## Hf3Zr3C2N2 (Pm), +0.8% biaxial strain in the (010) plane
LDA results
density of states within about 0.2 eV of the Fermi level: 0.609 states/eV per atom
energy relative to the unstrained cell: 2.327 meV/atom
mean in-plane stress, positive in tension: 3.351 GPa

## TaCo2Al (P4/mmm)
AM05 results
density of states within about 0.2 eV of the Fermi level: 0.727 states/eV per atom
mean Fermi velocity: 3.693 10⁵ m/s

## AlVN2H (P-6m2)
SCAN results
density of states within about 0.2 eV of the Fermi level: 0.143 states/eV per atom
spin polarisation near the Fermi level: -6.26 %
largest spin moment on one atom: 0.878 μB

## In2SbAlN4 (I-4), keeping the In2GaAlN4 lattice
PBEsol results
density of states within about 0.2 eV of the Fermi level: 0.229 states/eV per atom